Simulation summary

We ran DFT (r2SCAN) on SrRu2O6 (space group P-31m) (start: r²SCAN) and found that its band gap of the r2SCAN starting point for G0W0 is 1.06 eV. When Be4MoO7 (space group F-43m) is calculated with r2SCAN, the total magnetic moment per atom is 0.0 μB per atom. When BiGa2Te2 (space group R3m) is calculated with HSE06+D3, the computed band gap is 0.0 eV. When Cu2AgSnP7 (space group P-1) is calculated with r2SCAN's bands fitted to HSE06's (with spin-orbit coupling), the Eg of the adopted band structure in HSE06 with spin-orbit interaction is 1.09 eV. When Ga2AlN3 (space group Imm2) is calculated with r2SCAN, the lattice thermal conductivity along the a axis at 300 K from the Boltzmann transport equation with r2SCAN is 149.86 W m-1 K-1, the lattice thermal conductivity along the b axis at 300 K (BTE, r2SCAN) is 114.26 W m-1 K-1, the κL along c at 300 K (r2SCAN-BTE) is 116.96 W m-1 K-1, the Λ50 at 300 K (phonon BTE, r2SCAN) is 376.7 nm, the average LTC at 300 K excluding isotope scattering, from r2SCAN Boltzmann transport calculations is 137.05 W m-1 K-1 and the four-phonon scattering fraction for heat-carrying modes at 300 K from the Boltzmann transport equation with r2SCAN is 2.5 %. We ran r2SCAN on GeSi2 (space group R-3m) and found that its mean linear thermal expansion coefficient at 300 K within the full quasi-harmonic approximation (r2SCAN) is 4.1 10⁻⁶/K, its proportion of the positive part of the thermal expansion coefficient α at 300 K cancelled by phonons with Grüneisen parameter γ < 0, from the r2SCAN functional is 13 %, its r²SCAN coefficient of thermal expansion along the direction of lowest expansion at 300 K is 3.9 10⁻⁶/K, its maximum coefficient of linear thermal expansion in any direction at 300 K (r2SCAN) is 4.1 10⁻⁶/K and its range of linear CTE across the three axes (r2SCAN, 300 K) is 0.2 10⁻⁶/K. When W3B4 (space group Cmmm) is calculated with PBEsol, the ρ is 13.90 g/cc, the energy relative to competing phases is 189 meV atom⁻¹ and the DOS(EF) is 0.39 per eV per atom. We ran r2SCAN+U+rVV10 on LiCuO2 (space group P21/c) and found that its ρ is 4.85 g/cc and its energy relative to competing phases is -40 meV atom⁻¹.